crystal  symmetry  case  functional  remark  result
GaAl7N8  Cm  interstitial Cr, an ordered alloy  hybrid DFT (HSE06)  -  shortest Cr–N bond length, q = +3 2.01 Å; shortest Cr–N bond length, q = +2 2.07 Å; shortest Cr–N bond length, q = +1 2.12 Å; shortest Cr–N bond length, q = 0 1.95 Å
α-silicon nitride  -  interstitial Cr atom (Cr_i)  DFT (r2SCAN)  this charge state isn't settled  shortest Cr–N bond length, q = -2 2.07 Å
YAl3N4  Cm  Cr on Al's site, an ordered alloy, on the 2a site with 4 N neighbours at a mean 1.95 Å  hybrid DFT (HSE06)  -  shortest Cr–N bond length, q = +3 1.71 Å; magnitude of the Cr displacement from its lattice site for defect charge +3 0.25 Å; shortest Cr–N bond length, q = +1 1.79 Å; magnitude of the Cr displacement from its lattice site for defect charge +1 0.06 Å; shortest Cr–N bond length, q = 0 1.88 Å; magnitude of the Cr displacement from its lattice site for defect charge 0 0.08 Å
InAl7N8  Cm  interstitial Cr atom (Cr_i), atomically ordered alloy  DFT (r2SCAN)  -  shortest Cr–N bond length, q = +3 1.99 Å; shortest Cr–N bond length, q = 0 2.16 Å